We ran r2SCAN on NbMoPt6 (P-6m2) (-2% uniaxial strain along [0001]) and found that its D(E) averaged from about 0.2 eV below to about 0.2 eV above E<sub>F</sub> is 0.574 states/eV per atom, its strain energy is 6.922 meV atom⁻¹ and its σ (uniaxial, tension positive) is -6.989 GPa.

When Ca1 Pb2 Se6 Sr1 (I-42m, no. 121) is calculated with PBEsol (remark: doubtful), the D(E) averaged from about 0.2 eV below to about 0.2 eV above E<sub>F</sub> is 0.145 states/eV per atom.